Computed values

According to r²SCAN+rVV10, SiF₄ adsorbate on a clean In₀.₅Ga₀.₅As(110) substrate (intact molecule, surface coverage 0.69 nm^-2) (remark: the alloy is an ordered stand-in) has a min. nonbonded d(F···In), F in adsorbate, In in surface of 2.81 angstrom and a largest change in Si-F bond length on adsorption of 0.015 angstrom.